Computed values

CCHCHCHCHC adsorbate on Ru(0001) by rev-vdW-DF2 (remark: this method missed its lab check) → formation energy (reference species: CH4(g), H2(g)) 4.92 eV